DFT results

slab of orthorhombic Hf0.5Zr0.5O2 between the (001) faces of two tungsten electrodes, with a further 6.0 O atoms per square nanometre, Hf atom (bonded to 6 O at 1.95 to 2.74 Å and 1 F at 2.23 Å; bonded to the added F; 3.2 Å into the orthorhombic Hf0.5Zr0.5O2 from the electrode's outer plane that the polarization points away from) at F on O's site (1.9 Å into the orthorhombic Hf0.5Zr0.5O2 from the electrode's outer plane that the polarization points away from) in a stack; r2SCAN (remark: one small model of the interface; the stack has a lower, rebuilt form); ground-state Bader charge of Hf: 2.71 e; electron gain on the core-hole atom in bands within about 1 eV of the Fermi level: 0.29